Crystal; System; Functional; Remark; Built-in potential at zero displacement field (top minus bottom electron barrier) [V]
W/o-Hf0.5Zr0.5O2/W stack in short circuit ((001)-oriented Pca2_1 film, (110)-oriented metal); 8 cation planes thick, ordered alloy, bcc W strained to fit the film, abrupt single-domain model, polarization counted from cubic fluorite, with Nb in place of all the outermost cations and 1/2 O added for each outermost cation at its top interface; LDA on r²SCAN+rVV10 geometries; "not checked against measurements; such voltages were far off in lab checks, mostly with the wrong sign"; -0.07
short-circuited SrRuO3/BaTiO3/SrRuO3 (001) capacitor with a tetragonal P4mm film and RuO2-terminated electrodes; 17 cation planes thick, ending in BaO, cubic perovskite SrRuO3 strained to fit the film, abrupt single-domain model, with Pb in place of all the outermost cations at its top interface; r²SCAN+rVV10; "not checked against measurements; sensitive to spin; a band edge is near the Fermi level in r2SCAN+rVV10, so carriers may spill into the film; such voltages were far off in lab checks, mostly with the wrong sign"; -0.07
a shorted capacitor of polar (Pca21) Hf0.5Zr0.5O2 (111) between Ru(0001) electrodes; 6 cation planes thick, ordered alloy, hcp Ru strained to fit the film, abrupt single-domain model, polarization counted from cubic fluorite, with 1/2 H added for each outermost cation at its top interface; LDA on r²SCAN+rVV10 geometries; "not checked against measurements; such voltages were far off in lab checks, mostly with the wrong sign"; -0.04
TiN(001)/P4mm-BaTiO3(001)/TiN(001) capacitor under short-circuit boundary conditions; 16 cation planes thick, ending in TiO2 below and BaO above, rock-salt TiN strained to fit the film, abrupt single-domain model; LDA on r²SCAN+rVV10 geometries; "not checked against measurements; the electrode is strained by up to 6.1%; carriers spilled into the film in r2SCAN+rVV10, so barriers and fields reflect a pinned band edge, not the interface; rough, as the potential in the film isn't linear; such voltages were far off in lab checks, mostly with the wrong sign"; -0.30
Mo/o-Hf0.5Zr0.5O2/Mo stack in short circuit ((001)-oriented Pca2_1 film, (110)-oriented metal); 8 cation planes thick, ordered alloy, bcc Mo strained to fit the film, abrupt single-domain model, polarization counted from cubic fluorite, with Ti in place of all the outermost cations at its top interface; LDA on r²SCAN+rVV10 geometries; "not checked against measurements; such voltages were far off in lab checks, mostly with the wrong sign"; 0.03